{"formula": "Ga5NP2As2", "sg": "R3m", "xc": "PET-OMAD-S (machine-learned potential)", "lowest zone-center optical phonon frequency (negative if imaginary) [cm-1]": 43.85}
{"formula": "HfN", "sg": "P6_3/mmc", "case": "uniaxial [0001] strain of +3.6%, laterally clamped", "xc": "DFT (PBE)", "lowest zone-center optical phonon frequency (negative if imaginary) [cm-1]": 108.8}
{"formula": "dhcp Co", "xc": "MACE-MPA-0 (machine-learned potential)", "lowest zone-center optical phonon frequency (negative if imaginary) [cm-1]": 98.93}
{"formula": "ordered ZnSe0.5Te0.5", "sg": "P3m1", "case": "[1-100], [0001] shear strain component = +4.5%", "xc": "Stillinger-Weber (force field)", "lowest zone-center optical phonon frequency (negative if imaginary) [cm-1]": 75.58}
{"formula": "InN", "xc": "GFN1-xTB (tight binding)", "lowest zone-center optical phonon frequency (negative if imaginary) [cm-1]": 67.91}
{"formula": "GeSb2Se4", "sg": "I-4m2", "xc": "PET-OMAD-S (machine-learned potential)", "lowest zone-center optical phonon frequency (negative if imaginary) [cm-1]": -108.4}
{"formula": "FeB-type TiSi", "sg": "Pnma", "case": "+3% uniaxial strain along [001], other dimensions held", "xc": "PET-OMat-S (machine-learned potential)", "lowest zone-center optical phonon frequency (negative if imaginary) [cm-1]": 154.2}
{"formula": "InGa4P2As3", "sg": "R3m", "xc": "PET-MAD-S 1.6 (machine-learned potential)", "lowest zone-center optical phonon frequency (negative if imaginary) [cm-1]": 42.20}
{"formula": "BN", "sg": "P-6m2", "xc": "DFT-LDA", "lowest zone-center optical phonon frequency (negative if imaginary) [cm-1]": 54.42}
{"formula": "TaSnS2", "sg": "P6_3/mmc", "xc": "DFT (PBE)", "lowest zone-center optical phonon frequency (negative if imaginary) [cm-1]": 17.73}
{"formula": "Hg6S3Te2Se", "sg": "P31m", "xc": "DFT (PBE)", "lowest zone-center optical phonon frequency (negative if imaginary) [cm-1]": 18.39}
{"formula": "LaIr3Si2", "sg": "P6/mmm", "case": "lattice fixed to that of LaIr3Ge2", "xc": "PET-MAD-S 1.6 (machine-learned potential)", "lowest zone-center optical phonon frequency (negative if imaginary) [cm-1]": 10.85}
{"formula": "ScBa2TaO6", "sg": "P4/mmm", "xc": "SevenNet-0 (machine-learned potential)", "lowest zone-center optical phonon frequency (negative if imaginary) [cm-1]": 27.87}
{"formula": "MnFeNi6", "sg": "Fm-3m", "xc": "MEAM (force field)", "lowest zone-center optical phonon frequency (negative if imaginary) [cm-1]": 134.7}
{"formula": "SrBaHfSnO6", "sg": "P4/mmm", "xc": "MACE-MPA-0 (machine-learned potential)", "lowest zone-center optical phonon frequency (negative if imaginary) [cm-1]": 40.38}
{"formula": "ordered PbSe0.5Te0.5", "sg": "P4mm", "case": "+0.5% [001] uniaxial strain", "xc": "r2SCAN meta-GGA", "lowest zone-center optical phonon frequency (negative if imaginary) [cm-1]": -40.49}
{"formula": "InBSbAs", "sg": "Pmm2", "xc": "DFT (PBEsol)", "lowest zone-center optical phonon frequency (negative if imaginary) [cm-1]": 37.61}
{"formula": "Li2TaNbS6", "sg": "R3", "case": "(0001) in-plane biaxial strain of +2%, no out-of-plane cell relaxation", "xc": "DFT (PBE)", "lowest zone-center optical phonon frequency (negative if imaginary) [cm-1]": 68.52}
{"formula": "K2AgTlF6", "sg": "Fm-3m", "xc": "DFT (PBEsol)", "lowest zone-center optical phonon frequency (negative if imaginary) [cm-1]": -95.61}
{"formula": "FeBr2", "case": "nanosheet, +2% in-plane biaxial strain", "xc": "DFT-LDA", "lowest zone-center optical phonon frequency (negative if imaginary) [cm-1]": 98.49}
{"formula": "KTiHf2O6", "sg": "Fm-3m", "xc": "MACE-MPA-0 (machine-learned potential)", "lowest zone-center optical phonon frequency (negative if imaginary) [cm-1]": -325.9}
{"formula": "TaMoO4", "sg": "P2_1/c", "xc": "MACE-MPA-0 (machine-learned potential)", "remark": "doubtful: it relaxed to a cell whose proportions differ from the given one's by over 8%", "lowest zone-center optical phonon frequency (negative if imaginary) [cm-1]": 47.18}
{"formula": "LiF", "case": "-0.5% [001] uniaxial strain", "xc": "DFT (PBE)", "lowest zone-center optical phonon frequency (negative if imaginary) [cm-1]": 273.9, "one-third of the trace of the high-frequency dielectric tensor": 2.051, "long-wavelength refractive index n∞ averaged over polarisation directions": 1.432, "birefringence n∥ − n⊥ relative to the optic axis": -0.001, "measured": "unstrained LiF (Fm-3m): refractive index = 1.3943 (single crystal, at 589 nm); unstrained LiF (rocksalt, Fm-3m): electronic permittivity = 1.92 (long-wavelength electronic)"}
{"formula": "antiperovskite Ca3NSb", "xc": "DFT (PBE)", "lowest zone-center optical phonon frequency (negative if imaginary) [cm-1]": 105.1}